Simulation summary

When a (10-10)-oriented surface of Ca<sub>3</sub>Ga<sub>3</sub>TaSi<sub>2</sub>O<sub>14</sub> (CTGS) (No. 150) (against: SiC) is calculated with r2SCAN meta-GGA, the semilocal ionization energy is 7.92 eV and the CBM depth below vacuum (semi-local functional) is 3.17 eV.

We ran r2SCAN meta-GGA on Lu<sub>2</sub>Si<sub>2</sub>O<sub>7</sub> (lutetium pyrosilicate) (No. 227) and found that its density is 7.96 g/cm^3, its energy relative to competing phases is 127 meV/atom and its atomization energy per atom is 6.76 eV/atom. In the lab, Lu2Si2O7 (thortveitite type, monoclinic, C2/m) shows a density of 6.23 g/cm³.

We ran SCAN on PbGaF7 (Imma) and found that its formation energy per atom is -2.33 eV/atom.

We ran HSE06 hybrid DFT on Ga1 Mo3 Te3 (No. 147) and found that its calculated band gap E<sub>g</sub> is 0.23 eV.

When Cu26 Na3 (No. 123) is calculated with r2SCAN+rVV10, the magnetic moment per atom is 0.00 Bohr magnetons per atom.

When Ca2La2Mn2O9 (P321) is calculated with HSE06 hybrid DFT, the mean atomic volume is 12.9 Å³ per atom.

We ran r2SCAN meta-GGA on a (001)-oriented surface of Zn<sub>2</sub>As<sub>2</sub>O<sub>7</sub> (zinc pyroarsenate) (No. 15) and found that its specific surface energy is 0.71 J/m^2.

We ran r2SCAN meta-GGA on Ag2 Al1 Ni1 O4 (No. 10) and found that its formation energy per atom is -1.49 eV/atom.